Q: What does HSE06 + SOC give for the GaP0.375Sb0.625/In0.9375Ga0.0625As0.875P0.125 interface, pseudomorphic on In0.625Ga0.375As(001)?
A: The conduction band step from GaP0.375Sb0.625 to In0.9375Ga0.0625As0.875P0.125 is -0.779 eV, the valence band step from In0.9375Ga0.0625As0.875P0.125 to GaP0.375Sb0.625 is 0.349 eV, the computed energy gap of GaP0.375Sb0.625 is 0.893 eV and the computed energy gap of In0.9375Ga0.0625As0.875P0.125 is 0.463 eV.

Q: What does HSE06 + SOC give for ZnSe/Cd0.1875Mg0.8125S0.9375Te0.0625 on Zn0.375Mg0.625S(001)?
A: The conduction band step from ZnSe to Cd0.1875Mg0.8125S0.9375Te0.0625 is 0.103 eV, the valence band step from Cd0.1875Mg0.8125S0.9375Te0.0625 to ZnSe is 0.672 eV, the computed energy gap of ZnSe is 2.332 eV and the computed energy gap of Cd0.1875Mg0.8125S0.9375Te0.0625 is 3.108 eV.

Task: estimate the HSE06 + SOC result for CdS/Zn0.5625Cd0.4375Se0.9375Te0.0625 on InP(001).
Answer: conduction band step from CdS to Zn0.5625Cd0.4375Se0.9375Te0.0625 0.252 eV, valence band step from Zn0.5625Cd0.4375Se0.9375Te0.0625 to CdS -0.668 eV, computed energy gap of CdS 2.092 eV and computed energy gap of Zn0.5625Cd0.4375Se0.9375Te0.0625 1.676 eV

Task: estimate the HSE06 + SOC result for Zn0.5Mg0.5S/GaAs0.125P0.875 on GaAs0.125P0.875(110) (remark: this method failed a lab check: barrier for electrons).
Answer: conduction band step from Zn0.5Mg0.5S to GaAs0.125P0.875 -0.155 eV

Q: What does a dielectric-dependent hybrid + SOC give for the β-Al1.5In0.25Ga0.25O3/β-Al0.5Ga1.5O3 interface, pseudomorphic on β-Al1.5In0.25Ga0.25O3(−201)?
A: The conduction band step from β-Al1.5In0.25Ga0.25O3 to β-Al0.5Ga1.5O3 is -0.662 eV, the computed energy gap of β-Al1.5In0.25Ga0.25O3 is 6.357 eV and the computed energy gap of β-Al0.5Ga1.5O3 is 5.599 eV.

Task: estimate the HSE06 + SOC result for Zn0.8125Cd0.1875S0.25Se0.75/Si0.125Ge0.875 on GaAs(110) (remark: this method failed a lab check: barrier for electrons).
Answer: conduction band step from Zn0.8125Cd0.1875S0.25Se0.75 to Si0.125Ge0.875 0.068 eV

Task: estimate the a dielectric-dependent hybrid + SOC result for the YSc0.5In0.5O3/SrTiO3 interface, pseudomorphic on SrTiO3(001) (remark: this method failed a lab check: barrier for electrons).
Answer: conduction band step from YSc0.5In0.5O3 to SrTiO3 -2.714 eV

Task: estimate the HSE06 + SOC result for the Al0.1875Ga0.8125N/In0.125Al0.875N interface, pseudomorphic on Al0.1875Ga0.8125N(0001).
Answer: conduction band step from Al0.1875Ga0.8125N to In0.125Al0.875N 0.436 eV, computed energy gap of Al0.1875Ga0.8125N 3.603 eV and computed energy gap of In0.125Al0.875N 4.377 eV

Task: estimate the a dielectric-dependent hybrid + SOC result for BaTiO3/KTaO3 on KTaO3(001) (remark: this method failed a lab check: barrier for electrons).
Answer: conduction band step from BaTiO3 to KTaO3 0.214 eV

Q: What does HSE06 + SOC give for the Cd0.375Mg0.625S0.25Se0.75/Zn0.75Mg0.25Se0.3125Te0.6875 interface, pseudomorphic on InP(001)?
A: The conduction band step from Cd0.375Mg0.625S0.25Se0.75 to Zn0.75Mg0.25Se0.3125Te0.6875 is 0.443 eV, the valence band step from Zn0.75Mg0.25Se0.3125Te0.6875 to Cd0.375Mg0.625S0.25Se0.75 is -1.174 eV, the computed energy gap of Cd0.375Mg0.625S0.25Se0.75 is 2.695 eV and the computed energy gap of Zn0.75Mg0.25Se0.3125Te0.6875 is 1.963 eV.

Q: What does HSE06 + SOC give for In0.75Al0.25Sb/In0.75Ga0.25Sb on In0.75Ga0.25Sb(001)?
A: The conduction band step from In0.75Al0.25Sb to In0.75Ga0.25Sb is -0.354 eV, the valence band step from In0.75Ga0.25Sb to In0.75Al0.25Sb is -0.102 eV, the computed energy gap of In0.75Al0.25Sb is 0.533 eV and the computed energy gap of In0.75Ga0.25Sb is 0.077 eV.

Task: estimate the HSE06 + SOC result for In0.0625Al0.9375As0.25Sb0.75/Al0.8125Ga0.1875Sb on GaSb(001).
Answer: conduction band step from In0.0625Al0.9375As0.25Sb0.75 to Al0.8125Ga0.1875Sb 0.105 eV, valence band step from Al0.8125Ga0.1875Sb to In0.0625Al0.9375As0.25Sb0.75 -0.163 eV, computed energy gap of In0.0625Al0.9375As0.25Sb0.75 1.429 eV and computed energy gap of Al0.8125Ga0.1875Sb 1.371 eV

Task: estimate the HSE06 + SOC result for the In0.0625Al0.9375P/In0.25Ga0.75P interface, pseudomorphic on In0.25Ga0.75P(001).
Answer: conduction band step from In0.0625Al0.9375P to In0.25Ga0.75P 0.559 eV, valence band step from In0.25Ga0.75P to In0.0625Al0.9375P -0.500 eV, computed energy gap of In0.0625Al0.9375P 2.122 eV and computed energy gap of In0.25Ga0.75P 2.181 eV

Q: What does HSE06 + SOC give for CdTe/Hg0.5625Cd0.4375Te on CdTe(110)?
A: The conduction band step from CdTe to Hg0.5625Cd0.4375Te is -0.672 eV, the valence band step from Hg0.5625Cd0.4375Te to CdTe is -0.278 eV, the computed energy gap of CdTe is 1.266 eV and the computed energy gap of Hg0.5625Cd0.4375Te is 0.316 eV.

Q: What does HSE06 + SOC give for the InAs0.125P0.875/In0.9375Ga0.0625As0.5P0.5 interface, pseudomorphic on InP(110)?
A: The conduction band step from InAs0.125P0.875 to In0.9375Ga0.0625As0.5P0.5 is -0.146 eV, the valence band step from In0.9375Ga0.0625As0.5P0.5 to InAs0.125P0.875 is -0.220 eV, the computed energy gap of InAs0.125P0.875 is 1.244 eV and the computed energy gap of In0.9375Ga0.0625As0.5P0.5 is 0.879 eV.

Q: What does HSE06 + SOC give for the MgTe/Zn0.125Cd0.875Se0.25Te0.75 interface, pseudomorphic on CdTe(110)?
A: The conduction band step from MgTe to Zn0.125Cd0.875Se0.25Te0.75 is -1.300 eV, the valence band step from Zn0.125Cd0.875Se0.25Te0.75 to MgTe is -0.596 eV, the computed energy gap of MgTe is 2.891 eV and the computed energy gap of Zn0.125Cd0.875Se0.25Te0.75 is 0.995 eV.